Simulation summary

MACE-MPA-0 (machine-learned potential) gives TaCu3 [Pmmn] an arithmetic mean of the Voigt and Reuss shear moduli of 59.47 GPa, a VRH Young's modulus of 160.8 GPa, a highest Γ-point phonon frequency of the simulation cell of 208.5 1/cm, an isotropic Poisson ratio (VRH) of 0.352, a longitudinal sound speed in the polycrystalline material of 4.768 km/s and an aggregate shear-wave velocity VS of 2.276 km/s.

EAM (force field) predicts that Co3Pt2Ni3 [#160] has an elastic stiffness c44 of 54.20 GPa, an isotropic Poisson ratio (VRH) of 0.356, a longitudinal sound speed in the polycrystalline material of 4.495 km/s, an aggregate shear-wave velocity VS of 2.127 km/s and an elastic Debye temperature θD of 311.8 K.

r2SCAN gives MnPd3Ag4 [Immm] a magnetic moment of 0.59 Bohr magnetons per atom.

r2SCAN predicts that SrLi2SiTe4 [#23] has a volume of 30.3 Å³/atom.

PBEsol+SOC predicts that Sr2Ni4Si3 [#119] has a magnetic moment of 0.07 Bohr magnetons per atom.

r2SCAN gives Hf3GaC [#63] a ρ of 12.09 g/cm³, an average nearest-neighbor distance ⟨dNN⟩ of 2.384 Å, a unit-cell parameter a of 3.363 Å, a unit-cell edge length b of 11.35 Å, a c of 8.883 Å and an average distance from the Ga site to its 8 nearest neighbors of 2.865 Å.

r2SCAN gives Fe4NiGa2 [#166] ((0001) biaxial strain, ε = +1.5%) a volume of 12.3 Å³/atom.

PBEsol gives BaV5O8 [#83] (remark: without LO-TO splitting) a maximum zone-center phonon frequency (no LO-TO splitting) of 627 1/cm.

HSE06 predicts that Pu2Pt2Pb [P4/mbm] has a volume of 23.6 Å³/atom.

HSE06+D3(BJ) predicts that C31H16Br2N9 [P-1] (at 1.5 GPa) (remark: doubtful: the cell isn't fully relaxed) has a calculated band gap Eg of 0.14 eV.

PET-OMAD-S (machine-learned potential) gives MgAu5Ag2 [I4/mmm] (+1.5% biaxial strain in the (100) plane, other dimensions held) a strain energy Es of 6.233 meV atom⁻¹ and a ⟨σ∥⟩ (tension positive) of 3.845 GPa.

PET-OMat-S (machine-learned potential) predicts that CrCdO2 [#166] has a volume of 13.4 Å³/atom.

r2SCAN+rVV10 predicts that Mn2Ir4GaAl [P4/mmm] has a lowest zone-center optical phonon frequency (negative if imaginary) of 95.64 1/cm.

HSE06 gives K2NiF4-type calcium orthogermanate [#139] ((001) biaxial strain, ε = -1.5%) a unit-cell parameter a of 3.678 Å, a c of 11.85 Å, a ρ of 4.492 g/cm³, an average nearest-neighbor distance ⟨dNN⟩ of 1.984 Å, a min. Ge–1NN distance of 1.839 Å and a distance from Ge to its farthest first-shell neighbor of 1.905 Å. Measurements on unstrained Ca2GeO4 (K2NiF4 type, I4/mmm) find a = 3.7, c = 11.88 Å (298 K, X-ray powder diffraction) and a density of 4.42 g/cm³ (298 K, X-ray density, X-ray powder diffraction).

HSE06 predicts that MnTiVTe4 [#8] (remark: not the ground state; doubtful) has a magnetic moment of 0.87 Bohr magnetons per atom.

HSE06 predicts that ordered GaP0.5As0.375Sb0.125 [#156] (+2% axial strain along [11-20] at fixed cross-section) has a calculated band gap Eg of 0.21 eV.